Simulation summary

Compound; Space group; Theory; E_f [eV atom⁻¹]; measured
rhombohedral potassium cadmium phosphide (KCd₄P₃); R-3m, no. 166; r2SCAN; -0.31; -
rhombohedral Sr₇Zr(BO₃)₆; R-3, no. 148; r2SCAN; -3.12; -
Li2B4O7; I41cd; r2SCAN; -2.59; formation enthalpy -3363.9 kJ/mol
triclinic ZnFeP₂O₇; P-1, no. 2; r2SCAN+U; -2.25; -